With DFT (r2SCAN), we obtain for AgGaCl3Br [P1, No. 1] (+1% uniaxial strain along [100]) a lowest optical phonon at the zone centre (negative if imaginary) of 26.92 cm⁻¹. With DFT (PBEsol), we obtain for Lu4S2TeSeH4 [C2/m] a formation energy of -1.37 eV per atom. With DFT (r2SCAN), we obtain for the Ta-Ru-Ir-Co compound TaRuIrCo [Pmmm, No. 47] a calculated band gap of 0.00 eV. Calculations on CaAg2S2 [P-3m1] with DFT (r2SCAN) yield a lowest optical phonon at the zone centre (negative if imaginary) of 78.74 cm⁻¹. With hybrid DFT (HSE06), we obtain for the Rh-Zn compound Rh3Zn [P4/mmm, No. 123] (on the lattice of Cu3Zn) a density of states within about 0.2 eV of the Fermi level of 0.601 states/eV per atom and a mean Fermi velocity of 5.009 10⁵ m/s. Calculations on CaZr2Ir2 [Fmmm] with MS1 yield a density of states within about 0.4 eV of the Fermi level of 0.632 states/eV per atom. Calculations on Ag5BrI4 [I4/mmm, No. 139] (-1% biaxial strain in the (110) plane) with GFN1-xTB (tight binding) yield a calculated band gap of 1.59 eV. With DFT (PBEsol), we obtain for Mg4STe3 [P3m1, No. 156] (remark: without LO-TO splitting) a highest zone-center phonon of 362 cm⁻¹. With DFT (r2SCAN), we obtain for SnHfSiGeO7 [P1, No. 1] a static dielectric constant of 20.6. With DFT (LDA), we obtain for HfTa3C2N2 [P3m1, No. 156] a density of states within about 0.2 eV of the Fermi level of 0.429 states/eV per atom. Calculations on Hg2Mg4SeTe5 [P3m1, No. 156] with r²SCANh yield a calculated smallest direct gap of 0.751 eV. With DFT (r2SCAN), we obtain for Ca2AgO6I [R3, No. 146] (+4.5% uniaxial strain along [1-100], other dimensions held) a uniaxial stress, positive in tension of 6.678 GPa.